Calculated properties

[DFT-PBEsol] Ti3Ta3Al2C4 (space group P-3m1), +4.5% shear strain between [1-100] and [0001]: ⟨dNN⟩ = 2.214 angstrom, min. Ta–1NN distance = 2.124 angstrom, distance from tantalum to the furthest atom in its first coordination sphere = 2.232 angstrom
[DFT-PBE] NiPt (space group R-3m), +2% biaxial strain in the (0001) plane, other dimensions held: ⟨dNN⟩ = 2.660 angstrom, min. Ni–1NN distance = 2.660 angstrom, distance from nickel to the furthest atom in its first coordination sphere = 2.768 angstrom
[DFT-PBEsol] Cu2NiSnS4 (space group I-4), -2.25% biaxial strain in the (001) plane, other dimensions held: ⟨dNN⟩ = 2.204 angstrom, min. Cu–1NN distance = 2.221 angstrom, distance from copper to the furthest atom in its first coordination sphere = 2.226 angstrom
[DFT-PBEsol] MoO2, sheet: ⟨dNN⟩ = 2.024 angstrom, thickness d from the bottommost to the topmost atom = 2.438 angstrom, lattice parameter a = 2.798 angstrom, mean distance between the oxygen site and the 3 closest atoms = 2.024 angstrom
[DFT-PBEsol] ZnGa2S4 (space group P-42m, #111) (remark: doubtful): ⟨dNN⟩ = 2.294 angstrom, minimum pair distance r_min around Ga sites = 2.290 angstrom
[DFT-PBEsol] Ba2Hf2As3Br3 (space group P-6m2, #187), at the lattice parameters of Ba2Hf2P3Br3: ⟨dNN⟩ = 2.836 angstrom, mean distance between the arsenic site and the 2 closest atoms = 2.628 angstrom
[DFT-PBE] Li2TaNbO6 (space group R3, #146), +2.4% shear deformation between [0001] and [1-100]: ⟨dNN⟩ = 1.956 angstrom, min. O–1NN distance = 1.898 angstrom, distance from oxygen to the furthest atom in its first coordination sphere = 2.411 angstrom
[DFT-PBEsol] BiSb3Se6, sheet: ⟨dNN⟩ = 2.800 angstrom, thickness d from the bottommost to the topmost atom = 6.900 angstrom, lattice parameter a = 4.017 angstrom, cell length b = 6.972 angstrom, average distance from the Se site to its first coordination shell = 2.892 angstrom
[DFT-PBE] In2GaAlO6 (space group P-6m2), -2.25% biaxial strain in the (0001) plane, other dimensions held: ⟨dNN⟩ = 1.959 angstrom, min. Ga–1NN distance = 1.879 angstrom, distance from gallium to the furthest atom in its first coordination sphere = 1.987 angstrom
[DFT-PBEsol] Sn5Si7 (space group P3m1, #156), at the lattice parameters of Ge5Si7: ⟨dNN⟩ = 2.334 angstrom, mean distance between the tin site and the 4 closest atoms = 2.444 angstrom
[DFT-PBEsol] Sc3In2N5 (space group I4/mmm), +1.5% biaxial strain in the (110) plane, other dimensions held: ⟨dNN⟩ = 2.246 angstrom, min. N–1NN distance = 2.209 angstrom, distance from nitrogen to the furthest atom in its first coordination sphere = 2.396 angstrom
[DFT-r2SCAN] AgCd2CCl (space group P4/mmm, #123), +1.5% shear deformation between [100] and [001]: ⟨dNN⟩ = 2.430 angstrom, min. Ag–1NN distance = 2.218 angstrom, distance from silver to the furthest atom in its first coordination sphere = 2.218 angstrom
[DFT-r2SCAN] Ti5Se4 (space group I4/m, #87), +1.5% biaxial (001) strain at constant perpendicular cell length: ⟨dNN⟩ = 2.607 angstrom, min. Ti–1NN distance = 2.595 angstrom, distance from titanium to the furthest atom in its first coordination sphere = 2.870 angstrom
[DFT-PBEsol] WReO6 (space group Pmma, #51), at the lattice parameters of WMoO6: ⟨dNN⟩ = 1.888 angstrom, mean distance between the rhenium site and the 6 closest atoms = 1.886 angstrom
[DFT-PBEsol] CrTi5ZrN7 (space group I4mm, #107), +1.2% shear deformation between [001] and [100]: ⟨dNN⟩ = 2.054 angstrom, min. Ti–1NN distance = 1.962 angstrom, distance from titanium to the furthest atom in its first coordination sphere = 2.313 angstrom
[DFT-PBEsol] Tl4O3, sheet, +1% biaxial strain in its plane: ⟨dNN⟩ = 2.349 angstrom, thickness d from the bottommost to the topmost atom = 7.435 angstrom, min. O–1NN distance = 2.220 angstrom, distance from oxygen to the furthest atom in its first coordination sphere = 2.820 angstrom
[DFT-PBEsol] In2SeS, sheet, ε_biax = +1.2% in plane: ⟨dNN⟩ = 2.591 angstrom, thickness d from the bottommost to the topmost atom = 5.197 angstrom, min. In–1NN distance = 2.548 angstrom, distance from indium to the furthest atom in its first coordination sphere = 2.778 angstrom
[DFT-PBEsol] CdZnNb2S7 (space group C2, #5), +1.5% biaxial (001) strain at constant perpendicular cell length: ⟨dNN⟩ = 2.294 angstrom, min. S–1NN distance = 2.201 angstrom, distance from sulfur to the furthest atom in its first coordination sphere = 2.628 angstrom
[DFT-PBE] CaCd2ZnO4 (space group Pm, #6), +1.2% shear deformation between [010] and [001]: ⟨dNN⟩ = 2.114 angstrom, min. O–1NN distance = 1.978 angstrom, distance from oxygen to the furthest atom in its first coordination sphere = 2.307 angstrom
[DFT-PBEsol] Sc2GaN3 (space group Immm), on the lattice of Sc2AlN3: ⟨dNN⟩ = 2.142 angstrom, mean distance between the gallium site and the 6 closest atoms = 2.154 angstrom
[DFT-PBEsol] IrCo3 (space group Cmmm, #65), +3% biaxial (001) strain at constant perpendicular cell length: ⟨dNN⟩ = 2.561 angstrom, min. Ir–1NN distance = 2.561 angstrom, distance from iridium to the furthest atom in its first coordination sphere = 2.608 angstrom
[DFT-PBEsol] VLiI2F (space group C2/m, #12), at the lattice parameters of VCuI2F: ⟨dNN⟩ = 2.468 angstrom, mean distance between the lithium site and the 4 closest atoms = 2.796 angstrom
[DFT-r2SCAN] ScNbCS (space group R3m, #160), -2.4% [0001] uniaxial strain, lateral dimensions fixed: ⟨dNN⟩ = 2.321 angstrom, min. S–1NN distance = 2.572 angstrom, distance from sulfur to the furthest atom in its first coordination sphere = 2.639 angstrom
[DFT-PBE] InGaO3 (space group R32, #155), +1.5% shear deformation between [0001] and [1-100]: ⟨dNN⟩ = 2.047 angstrom, min. Ga–1NN distance = 1.995 angstrom, distance from gallium to the furthest atom in its first coordination sphere = 2.119 angstrom